Simulation summary

We ran r2SCAN on an H atom (neighbours Zn at 1.69 Å (which has 4 O), In at 1.94 Å (5 O); nearest O at 2.39 and 2.48 Å) at an O vacancy holding one H (charge 0; as H on metal; the missing O was bonded to 1 In, 1 Ga and 1 Zn; nearest metals Zn at 1.7 Å, In at 2.1 Å, Ga at 2.5 Å, Zn at 3.2 Å and Zn at 3.5 Å) in amorphous InGaZnO4 quenched at 270 K/ps (remark: not checked against measurements; a learned potential made the glass; this form is never the stable one in HSE06) and found that its ¹H isotropic hyperfine coupling constant is 10.5 MHz, its smallest-magnitude principal value of the ¹H hyperfine tensor is 9.6 MHz, its second-strongest principal hyperfine coupling to the hydrogen-1 nucleus is 9.7 MHz and its largest-magnitude principal value of the ¹H hyperfine tensor is 12.2 MHz.
We ran HSE06 ΔSCF on r2SCAN+rVV10 geometries on a C atom (in C12H16HfN; bonded to 3 C and Hf; one of 2 alike) of the adsorbed product of the step O-Hf(MeCp)2(OMe)* + NH3 → O-Hf(MeCp)2(NH2)* + MeOH (earlier: Hf(MeCp)2Me(OMe) binds at O-H and loses Me as CH4) on OH-terminated α-cristobalite SiO2(101) bearing 4.9 single Si–OH groups per square nanometer (coverage 0.61 per nm²) (remark: not checked against measurements; the product may have lower forms) and found that its core-level C 1s binding-energy shift (relative to C bonded to 3 C and Hf in gaseous Hf(MeCp)2Me(OMe)) is 0.48 eV.
We ran transition-state theory on HSE06-D3(BJ)//r2SCAN+rVV10 on the reaction O-H* + HfCl4 → O-HfCl3* + HCl on amorphous Al2O3 with 7.2 OH per nm² (1.11 nm² cell, gas at 10 Pa) (remark: r2SCAN+rVV10 missed its lab check on sticking probabilities; includes a surface proton's move; one patch of a glass that a learned potential made; other bonds change too; the saddle may be that of another motion; the slab has a lower form) and found that its log10(r_net / s⁻¹) per site at 150 °C, competing reactions neglected is 3.9, its log10(r_net / s⁻¹) per site at 250 °C, competing reactions neglected is 4.1, its log10(r_net / s⁻¹) per site at 350 °C, competing reactions neglected is 4.1 and its log10(r_net / s⁻¹) per site at 450 °C, competing reactions neglected is 4.0.
We ran r2SCAN on the O_i defect in niobium disilicide (space group P6222, hexagonal) and found that its relaxation volume V_rel calculated with a supercell of 243 lattice sites is 8.0 Å^3, its shortest defect–Si distance is 1.68 Å and its Bader charge on the O point-defect atom is -1.75 e.